Ga2Zr5Sb in Fmmm, neutral Ga monovacancy, 32-atom supercell, referenced to the pure elements
functional: DFT-r2SCAN
defect formation energy: 3.0 eV

AgScSe2 in R3m, Se-site Te (6-fold site), sublattice concentration 1/14
functional: DD-RSH-CAM
theoretical largest energy gap near the Fermi level: 1.996 eV
theoretical HOMO-LUMO gap: 1.996 eV

UO2F2 in R-3m, sheet, 4 layers
functional: SOGGA
ionization energy: 8.6 eV

BiAsSe3, neutral Se monovacancy (next to 3 Bi) in a sheet, 45 atoms per supercell
functional: DFT-PBEsol
remark: doubtful
ionization energy: 5.3 eV

Zn3Cd3Se2Te4 in P3m1, Zn-site Mn (site 2 of 3), sublattice concentration 1/9
functional: DFT-r2SCAN
substitution energy E_sub: -0.1 eV

Al4Ag2Ni in I4mm
functional: HSEsol
DOS near EF (about ±0.2 eV): 0.367 states/eV per atom

GaAlAu2S4 in I222
functional: revTPSS
theoretical energy band gap: 1.3 eV

Al4CuCoTi2 in R-3m, neutral Cu on the Ti site, 32 atoms per supercell
functional: rev-vdW-DF2
DOS near EF (about ±0.4 eV): 0.700 states/eV per atom

Al5Cu4Co(100) slab in C2/m, 20.0 Å thin film
functional: DFT-r2SCAN
work function φ: 4.2 eV

iron monosilicide, (110)-oriented film, about 14 Å thick, with ruthenium in place of the outermost iron
functional: DFT-HSE06
DOS near EF (about ±0.2 eV): 0.153 states/eV per atom

Pd2AsTe in P2_1/c
functional: DFT-HSE06
DOS near EF (about ±0.4 eV): 0.371 states/eV per atom

Fe2CoNi3 in Cmmm, (010) surface, 20.9 Å film
functional: WC
remark: doubtful: it includes the strain energy of another functional's geometry
surface energy: 3.0 J/m²

Ga5InFe2Sc8 in I4/mmm
functional: vdW-DF2
remark: doubtful: it includes the strain energy of another functional's geometry
enthalpy of formation: -0.4 eV/atom

Pb4STe3(100) slab in C2/m, 14.5 Å thin film
functional: DFT-PBEsol
ionization energy: 5.2 eV

Zr2In in P63/mmc, neutral Zr vacancy (14-fold site), 36-atom cell
functional: DFT-r2SCAN
DOS near EF (about ±0.4 eV): 0.914 states/eV per atom

Zn2Ni2NbTi in P-3m1
functional: N12
DOS near EF (about ±0.2 eV): 0.491 states/eV per atom

Al2V in Fddd
functional: HISS
DOS near EF (about ±0.4 eV): 0.257 states/eV per atom

Rh2Ta in P6_3/mmc, neutral Rh monovacancy (14-fold site), 36 atoms per supercell
functional: optPBE-vdW
DOS near EF (about ±0.4 eV): 0.691 states/eV per atom

Sn2Mg5SrO in Cm
functional: MS-PBEl
remark: doubtful: it includes the strain energy of another functional's geometry
excess enthalpy over a mechanical mixture of P-3m1 Sr6Sn2O and P-3m1 Mg6Sn2O: 54.72 meV/atom

Nb2CSSe in P3m1, C-site N, sublattice concentration 1/7
functional: r2SCAN+D3(BJ)
substitution energy E_sub: -0.9 eV

BiSbSi2O7 in C2
functional: DFT-r2SCAN
average electron effective mass: 0.70 mₑ

Zn5Cd3Se4Te4 in R3m, Se-site As (site 4 of 4), sublattice concentration 1/12
functional: DFT-PBEsol
remark: doubtful: it relaxed to a cell whose proportions differ from the given one's by over 8%
theoretical HOMO-LUMO gap: 0.000 eV

HfCuSiAs in P4/nmm, (100) surface, 7.2 Å film
functional: AM05
DOS near EF (about ±0.2 eV): 0.443 states/eV per atom

Mn3Sb2 in R-3m
functional: DFT-r2SCAN
magnetic moment: 2.2 μ_B/atom